With r²SCAN on HSE06 geometries, we obtain for Al on Si's site next to Si on N's site in beta-Si3N4 in P63/m (charge +1, spin 1/2, on the N site with 3 Si at a mean 1.73 Å, about C1 symmetry, nucleus: Si with 4 N at 1.71 to 1.76 Å, 4.13 Å from the atom with the most spin) (remark: this charge is never the stable one; the isotropic part lacks core polarization) an isotropic ²⁹Si hyperfine coupling a of -15.3 MHz and an axial ²⁹Si hyperfine coupling b (A∥ = a + 2b) of -1.71 MHz.
With transition-state theory on r²SCAN+rVV10, we obtain for the reaction Si-O + HBr → Si-Br + H-O of one molecule with one Si-O bond in silicon oxycarbide (amorphous, 9 at% C, 0 at% H, model formula Si42C10O64) (a single typical 1.63 Å bond between the attacked Si (bound to 4 O) and the leaving O (bound to 2 Si, bond angle 134°)) (remark: not checked against measurements; the glass is a bond-switching model; may be several orders of magnitude too high; the attacked bond doesn't fully break; no tunnelling or back reaction) a log10 of the rate constant in s⁻¹ (once the molecule is beside the bond, 25 °C) of -27.9 and a log10 of the rate per bond in s⁻¹ (in equilibrium with the gas at 1 bar, 25 °C) of -28.9.
Calculations on the recoil ejection of F from the surface of m-HfO2(-111) (bare, then O exchanged for 2 F, 0.8/nm²) (outermost F atom with 3 F-Hf bonds to the surface, 7.889 eV recoil along the outward surface normal, 1.31 nm² cell, 0 K, single trajectory) with r²SCAN molecular dynamics yield a greatest force pulling the F back of 2.83 eV/Å, a rise of the F at the greatest force of 0.63 Å, an angle of its flight from the normal (as the F comes clear) of 8 degrees, a kinetic energy of its lateral motion (as the F comes clear) of 0.05 eV, a kinetic energy of the slab (as the F comes clear) of 0.33 eV and a largest displacement in the slab (as the F comes clear) of 0.32 Å.
Calculations on gaseous SiH(NEt2)2 (name: bis(diethylamido)hydridosilicon) with binary-encounter-Bethe (BEB) theory on Hartree-Fock orbitals with an ωB97M-V threshold (remark: this method missed its lab check) yield a peak total electron-impact ionization cross section of 29.0 Å².
Calculations on Zr solute at the Σ3 (112)[1-10] STGB in fcc Rh (solute coverage of one atom per 0.71 nm²) with DFT-PBEsol (remark: only its sign in r2SCAN was checked against measurements) yield a Rice-Wang change in the work of separation per solute atom (negative if embrittling) (solute left where the cleavage finds it) of -0.02 eV.
Calculations on a Ga atom (bonded to 5 O; to 4 O without the defect; 2.51 Å from the defect) at interstitial H (charge +1; as a hydroxyl; nearest metals Ga at 2.5 Å, Ga at 2.5 Å, Zn at 2.9 Å, In at 3.0 Å and In at 4.0 Å) in non-crystalline In–Ga–Zn oxide with [In]:[Ga]:[Zn] = 1:2:1 with HSE06 on r²SCAN geometries (remark: such values missed their lab check; a learned potential made the glass; includes a lasting rearrangement of the glass; the sign means little, as η is near 1) yield a quadrupole coupling C_Q of ⁷¹Ga of 21.1 MHz.
With DFT-r2SCAN, we obtain for Si on P's site at the Ga core of the 90° Shockley partial in GaP in F-43m (Burgers vector 1/6⟨112⟩, line along ⟨110⟩, glide plane (111), core structure: glide set, with the double-period reconstruction, one defect per 15.4 Å of line) (remark: this method missed its lab check in Si) a binding energy to the dislocation (positive if they attract, charge 0) of 0.77 eV.
Calculations on the breaking of the Si-N bond of the SiN_x model cluster Si(NH2)(OH)2-NHSiH3 by the HF/H3O⁺ pair in water (1 M pre-complexed etchant, +3 explicit H2O, associative route) with PBE0-D3(BJ)/SMD//B3LYP-D4 (remark: this method missed its lab check; the change with temperature is unreliable; probably overstates the barrier, as another protonated group would leave first; rough, as its top isn't a saddle; ωB97M-V's Si-N barriers are far below those from measured etch rates) yield a log10 of the Eyring rate per bond in s⁻¹ (80 °C, 1 mol/L of preassociated etchant) of 9.5.
Calculations on zirconium migration along a Σ5 [001](310) symmetric tilt grain boundary of bcc-Mo with DFT-PBEsol (remark: the same calculation in r2SCAN missed its lab check) yield a segregation energy from its most stable site in bulk Mo (negative if bound) of -0.45 eV.
Calculations on the band of the bend of OH bonded to three Y (the higher in wavenumber of 2 such; 2 modes per cell) at the reacting site before the step O-H* + MoO2Cl2 → O-MoO2Cl* + HCl on hydroxylated cubic bixbyite Y2O3(111) at a bridging OH coverage of 3.1 per nm² (1.9 nm² surface cell) with DFT-PBEsol (remark: not checked against measurements; rough, from few k-points) yield an infrared intensity (per cell, summed over both in-plane directions) of 190 km/mol.
With harmonic transition-state theory on rev-vdW-DF2, we obtain for the reaction HfH(cyclo[CCHCHCHCH])* → HfH* + cyclo[CCHCHCHCH]* on Hf/N-terminated HfN(100) (remark: this method missed its lab check on barriers; DFT didn't follow the whole path) a log10 of the forward rate constant in s⁻¹ (200 °C) of -10.2, a log10 of the forward rate constant in s⁻¹ (300 °C) of -6.2, a log10 of the forward rate constant in s⁻¹ (400 °C) of -3.3 and a log10 of the backward rate constant in s⁻¹ (300 °C, per site at unit coverages) of 8.9.
With DFT-r2SCAN, we obtain for a free-standing 2.95 nm thick (001) film of NbAs in I41md (20 atomic layers, unlike faces with the top one Nb-terminated, with 8.3 O atoms/nm² adsorbed in an ordered layer on the top face) (remark: not checked against measurements; for the clean film: magnetic here, unlike the bulk, perhaps spuriously) an adsorption energy per O atom (against ½ O2, negative if bound, without zero-point energy) of -4.06 eV.
With r²SCAN on PBEsol geometries, we obtain for random substitution of ruthenium by titanium in hexagonal Ru in P6_3/mmc (3.1 for every 100 atomic sites of the perfect crystal) a density of states at the Fermi level of 0.76 states/(eV atom).
Calculations on the reaction SnH4(g) + H* → SnH3* + H2(g) (exchange with a surface group; the molecule's Sn atom gives one of its own H atoms to the leaving group, and takes the surface's) at a surface Si atom on H-Si(111) surface (cell area 1.15 nm²) with transition-state theory on rev-vdW-DF2//r²SCAN+rVV10 (remark: not checked against measurements) yield a log10 of the rate of crossing the barrier in s⁻¹ (from the gas at 1 Torr, per free site, 400 °C) of -7.8, a log10 of the rate of crossing the barrier in s⁻¹ (from the gas at 1 Torr, per free site, 600 °C) of -4.8, a log10 of the rate of crossing the barrier in s⁻¹ (from the gas at 1 Torr, per free site, 800 °C) of -2.8 and a log10 of the rate of crossing the barrier in s⁻¹ (from the gas at 1 Torr, per free site, 1000 °C) of -1.5.
Calculations on an intermediate of the gas-phase ligand exchange Ta(N(CH3)2)5 + SiH2Cl2 → TaH(N(CH3)2)4 + SiHCl2N(CH3)2 (S = 0, new bonds formed and old bonds not yet broken) with ωB97M-V//ωB97X-D3(BJ) (remark: not checked against measurements) yield an enthalpy at 298 K relative to the separated reactants of -29.2 kJ/mol.
Calculations on the gas-phase ligand exchange Hf(N(CH3)2)3Cp + Al(CH3)3 → Hf(N(CH3)2)2(CH3)Cp + Al(N(CH3)2)(CH3)2 with ωB97M-V//ωB97X-D3(BJ) (remark: not checked against measurements) yield a reaction enthalpy at 298 K of -0.8 kJ/mol, a Gibbs energy of reaction at 100 °C and 1 bar of -0.6 kJ/mol, a Gibbs energy of reaction at 200 °C and 1 bar of -1.4 kJ/mol, a Gibbs energy of reaction at 300 °C and 1 bar of -2.3 kJ/mol and a Gibbs energy of reaction at 400 °C and 1 bar of -3.4 kJ/mol.
With DFT-r2SCAN, we obtain for an O atom (bonded to 2 Ga and 1 Zn; 4.00 Å from the defect) at interstitial H (charge -1; as H on metal; nearest metals Zn at 1.6 Å, Ga at 1.7 Å, Ga at 3.1 Å, Zn at 3.2 Å and Zn at 3.4 Å) in gallium zinc oxide (amorphous, 1 Ga per 5 Zn) (remark: not checked against measurements; a learned potential made the glass; usually not the lowest form at this charge; without the cell's charged background, about 0.2 eV higher per unit of positive charge; with the core hole its sign may differ) an initial-state O 1s binding-energy shift (relative to its element's mean in the defect-free film) of 0.09 eV and an initial-state O 1s binding-energy shift (relative to the same atom without the defect) of 0.21 eV.
Calculations on BCl3 on the As-dimer-terminated GaAs(100)-(2×2) surface with one H on each dimer (intact molecule, surface coverage 0.78 nm^-2) with HSE06-D3//r²SCAN+rVV10 (remark: not checked against measurements) yield an adsorption energy (negative if bound) of -0.97 eV.
Calculations on a Ru_Sc substitutional defect at the Σ3 (112)[1-10] symmetric tilt GB in Al3Sc (L1_2) (solute coverage of one atom per 1.64 nm²) with DFT-r2SCAN (remark: not checked against measurements; the host has moments that may be an artifact; the cut leaves faces that lie above the crystal's plain ones) yield a Rice-Wang change in the work of separation per solute atom (negative if embrittling) (solute at its most stable site on either fracture surface) of -0.55 eV, a change in the work of separation per area (solute at its most stable site on either fracture surface) of -0.05 J/m² and a free-surface segregation energy from a substitutional site in bulk Al3Sc (negative if bound) (solute at its most stable site on either fracture surface) of -2.02 eV.
With rev-vdW-DF2, we obtain for a bilayer of BiTeI (Te-Bi-I from the bottom) in AbC AbC stacking (site letters run upward through the stack, cations lowercase and anions uppercase) (remark: not checked against measurements; sensitive to the choice of valence shells) an interlayer spacing between the facing atomic planes of 3.161 Å.
With rev-vdW-DF2//r²SCAN+rVV10, we obtain for the etch reaction MgO(s) + 2 Hdmae(g) → Mg(dmae)2(g) + H2O(g) (dmae = 2-dimethylaminoethoxide) of periodic bulk crystal of MgO in Fm-3m (remark: only r2SCAN+rVV10 has a lab check's verdict) an overall reaction energy per atom removed of 1.55 eV.
Calculations on interstitial O near the a-La2O3/a-SiO2 interface (d = 4.8 Å into a-SiO2 (interface 2), coordination 1 O + 1 Si for charge 0 and 2 Si for charge -2) with DFT-HSE06 (remark: one site in one model; this method missed its lab check) yield an isotropic O-17 hyperfine coupling of the atom with the most spin (charge state -1) of -44.4 MHz.
Calculations on an O atom (bonded to 4 In; 3.83 Å from the defect) at an O vacancy holding two H (charge +2; as one H on metal and a hydroxyl; the missing O was bonded to 2 In and 1 Ga; nearest metals Ga at 1.8 Å, In at 2.0 Å, In at 2.3 Å, In at 3.2 Å and In at 3.5 Å) in non-crystalline In–Ga–Zn oxide with [In]:[Ga]:[Zn] = 10:1:1 with DFT-r2SCAN (remark: not checked against measurements; a learned potential made the glass; without the cell's charged background, about 0.2 eV higher per unit of positive charge; with the core hole its sign may differ) yield an initial-state O 1s binding-energy shift (relative to its element's mean in the defect-free film) of -0.30 eV and an initial-state O 1s binding-energy shift (relative to the same atom without the defect) of 0.10 eV.
Calculations on a Ga dangling bond (backed by three As) with Si in place of the Ga near the interface of Al2O3 on In0.5Ga0.5As(110) (1.1 Å deep in In0.5Ga0.5As, from interface 1 at its top (110) face bordering Al2O3) with DFT-HSE06 (remark: one site in one model; this method missed its lab check) yield a transition level above valence band of In0.5Ga0.5As (+1/0) of 0.28 eV.
With DD-PBE0 on HSE06 geometries, we obtain for Ga on Si's site next to interstitial Li in alpha-quartz SiO2 in P3221 (charge -1, spin 1/2, about C1 symmetry, nucleus: Si with 4 O at 1.58 to 1.64 Å, 3.39 Å from the atom with the most spin) (remark: this charge is never the stable one; the isotropic part lacks core polarization) an isotropic ²⁹Si hyperfine coupling a of -12.0 MHz and an axial ²⁹Si hyperfine coupling b (A∥ = a + 2b) of -0.55 MHz.
With rev-vdW-DF2, we obtain for the band of the Al-N stretch of N bonded to Al and two C (mixed with the symmetric N-C stretch of CH3 bonded to N; one mode per cell) at the reacting site after the step SiMe3(NMe2) → SiMe3* + NMe2* on Al(111) with no preadsorbed species (1.1 nm² surface cell) (remark: such values missed their lab check in r2SCAN+rVV10; the product may have lower forms) a harmonic wavenumber of 566 cm-1.
Calculations on 5-atom Nb nucleus on a Ta(110) substrate (putative global minimum, unreacted with the surface) with DFT-PBEsol (remark: the same calculation in r2SCAN+rVV10 missed its lab check) yield a binding energy per atom against isolated adatoms (positive if bound) of 0.73 eV, an energy to detach one atom as an isolated adatom of 0.90 eV, an energy per atom relative to the bulk metal of 0.47 eV and an energy to split into adsorbed clusters of 3 and 2 atoms of 1.15 eV.
Calculations on one N2 molecule in Na2Si2O5 with an amorphous structure (min.-energy site, 1 cell, d(center–nearest atom) = 2.44 Å in pristine glass, min. contact d(N···Na) = 2.48 Å) with rev-vdW-DF2 on r²SCAN+rVV10 geometries (remark: not checked against measurements; a learned potential made the glass) yield a solution energy (from the free gas, negative if bound) of 0.07 eV.
Calculations on the etch step Cl2(g) → Cl (on a further Ge) + Cl (on the site's own Ge and its neighbour Ge), with the surface's Ge-Ge and Ge-Ge parted (the first reaction of Cl2 near the Ge-Ge back bond of (*Ge)(*GeH)2GeCl) on Ge(110), with one H on each top Ge atom (1.36 nm² cell) with RPBE//r²SCAN+rVV10 (remark: not checked against measurements) yield an adsorption energy before reaction (negative if bound) of 0.10 eV and a reaction energy (from the separated reactants to the product) of -0.17 eV.
With r²SCAN+rVV10 with PBEsol's Born charges and ε∞, we obtain for rutile-phase TiO2 containing 2 Ga and 1 W in place of Ti atoms per 16 formula units (most stable configuration found, relaxed to zero stress, Fmm2, undistorted rutile axes a ≤ b, single-domain at 0 K, fixed strain) (remark: this method missed its lab check; the cell is polar, so this may be a frozen ferroelectric's response; undoped rutile TiO2 comes out much too soft) a permittivity between fields of ±1 MV/cm (along b) of 163, a polarization induced by 1 MV/cm (along b) of 14.38 μC/cm² and an energy density stored at 1 MV/cm (along b) of 6.26 J/cm³.
Calculations on gaseous Sn(O)Me2 (name: dimethyloxotin) with G0W0@ωB97X-D3(BJ)//ωB97X-D3(BJ) (remark: not checked against measurements) yield a binding energy of occupied level 8 (counted from the highest, with levels of like energy grouped) of 25.8 eV.
With PBE0-D4//rev-vdW-DF2, we obtain for solid Cr(tBu-amd)2(C5H7N2) (C5H7N2 has SMILES Cc1cc(C)[n-]n1) (molecular crystal, space group P21/c, 4 formula units per primitive cell) (remark: the same calculation in rev-vdW-DF2 missed its lab check on differences between like compounds) a static sublimation energy (no vibrations) of 117.3 kJ/mol, a sublimation enthalpy at 298 K (estimated as the static energy minus 2RT) of 112.4 kJ/mol and a D4 dispersion part of the static sublimation energy of 137.4 kJ/mol.